Simulation summary

SrPdAuSn2 (P4/nmm), (100) surface plane, 4.7 Å thick by r2SCAN+SOC -> E_vac − EF 3.62 eV
Nb3CN2 (Immm), (001) surface plane, 14.1 Å thick by r2SCAN -> E_vac − EF 3.19 eV
CoPt2Ni3 (P-3m1), (10-10) surface plane, 9.1 Å thick by PBEsol -> E_vac − EF 5.16 eV
Ti8In (I4/mmm), (001) surface plane, 3.9 Å thick by HSE06 -> E_vac − EF 3.62 eV
tin sesquiselenide (Sn2Se3) (R-3c), (10-11) surface plane, 8.7 Å thick by N12-SX (remark: doubtful: this k-mesh is coarse for a metal) -> E_vac − EF 5.08 eV
LaHfAu2Ga2 (P-6m2), (11-20) surface plane, 6.7 Å thick by HSE12s -> E_vac − EF 4.00 eV
Ti2TaGe6 (C222), (001) surface plane, 20.2 Å thick by PBEsol -> E_vac − EF 4.13 eV
ε-Au3In, (001) surface plane, 5.1 Å thick by PBEsol -> E_vac − EF 4.80 eV
vanadium (V), film with its surfaces parallel to the (111) planes, around 8 Å in thickness by PBEsol -> E_vac − EF 3.83 eV
Mn2Fe3Ni2 (C2/m), (100) surface plane, 14.8 Å thick by PBEsol (remark: not the ground state; doubtful) -> E_vac − EF 4.63 eV
SrCa2Ir (Cmcm), (001) surface plane, 9.2 Å thick by PBEsol -> E_vac − EF 2.82 eV
Ti3Nb (Amm2), (010) surface plane, 9.5 Å thick by vdW-DF-cx -> E_vac − EF 2.80 eV
InPd4Sb3, film with its surfaces parallel to the (010) planes, ~11 Å thick, indexed on the ordered crystal's axes, outermost Sb replaced by Bi by HSE06 -> E_vac − EF 4.69 eV
Ti5Rh4Pt (P4/mmm), (110) surface plane, 4.1 Å thick by r2SCAN+SOC -> E_vac − EF 4.19 eV
Ca3Pd2As4 (C2/m), (110) surface plane, 8.1 Å thick by LDA -> E_vac − EF 3.90 eV
Au3Cu (I4/mmm), (100) surface, 7.9 Å film by LDA -> E_vac − EF 4.98 eV
Co2Pt, film with its surfaces parallel to the (001) planes, thickness ~11 Å, Rh replacing the outermost Co atoms by mBEEF -> E_vac − EF 5.27 eV
TiFePt2, film with its surfaces parallel to the (100) planes, thickness ≈ 8 Å, indexed as {110} in the underlying tetragonal cell, Ru substituted for the outermost Fe by PBEsol -> E_vac − EF 4.80 eV
LaPTe (Pnma), (010) surface plane, 6.0 Å thick by r2SCAN -> E_vac − EF 4.13 eV
NiCu3 (P-6m2), (11-20) surface, 7.5 Å film by r2SCAN -> E_vac − EF 4.40 eV
BaGaSnSb3 (P2_1/m), (010) surface plane, 9.0 Å thick by PBEsol -> E_vac − EF 3.98 eV
Ti4TaFe5 (P4/mmm), (110) surface plane, 4.2 Å thick by r2SCAN (remark: doubtful) -> E_vac − EF 4.18 eV
Mg6Pt2Ag (P-3m1), (10-11) surface plane, 10.8 Å thick by r2SCAN -> E_vac − EF 3.74 eV
La3Mn2N5 (Immm), (010) surface plane, 5.6 Å thick by r2SCAN (remark: not the ground state; doubtful) -> E_vac − EF 3.10 eV
SrPt2CuSi2 (P-3m1), (10-10) surface plane, 3.6 Å thick by PBEsol -> E_vac − EF 4.29 eV
GaGe2Bi (I-42d), (110) surface, 8.5 Å film by r2SCAN -> E_vac − EF 4.35 eV
ReB2-type ruthenium diboride, (10-10) surface plane, 5.0 Å thick by LDA -> E_vac − EF 5.27 eV
Zr3Pt3ZnAl2 (Amm2), (010) surface plane, 18.3 Å thick by r2SCAN+SOC -> E_vac − EF 3.97 eV
Hf3Ti2C2N3 (Imm2), (010) surface plane, 8.9 Å thick by r2SCAN -> E_vac − EF 2.76 eV
Ti2RuNiGe2 (Pmn2_1), (100) surface plane, 5.7 Å thick by PBEsol (remark: doubtful: the cells may differ in a second way, such as a distortion that only some of them made, so their differences needn't come from the stated change) -> E_vac − EF 4.48 eV
Y2Pt2In3 (C2/m), (001) surface, 13.6 Å film by HISS -> E_vac − EF 4.09 eV
Hf4MoPd (P4/mmm), (110) surface plane, 7.0 Å thick by PBEsol -> E_vac − EF 4.26 eV